DFT results

## Fr2PuO4 (I4/mmm)
r2SCAN shifted to the HSE06 gap results
refractive index n (λ → ∞): 2.02
electronic contribution to the dielectric constant: 4.08
index of refraction n for 589 nm light: 2.11
Δn (long-wavelength limit): 0.011
birefringence Δn at 589 nm: 0.058
energy at which direct absorption first reaches 1 per micrometre: 2.59 eV

## C<sub>12</sub>H<sub>8</sub>IN<sub>3</sub> (P-1)
r2SCAN+rVV10 shifted to the HSE06 gap results
refractive index n (λ → ∞): 2.01
electronic contribution to the dielectric constant: 4.03
index of refraction n for 589 nm light: 2.10
Δn (long-wavelength limit): 0.491
birefringence Δn at 589 nm: 0.584
Abbe number V<sub>d</sub>: 14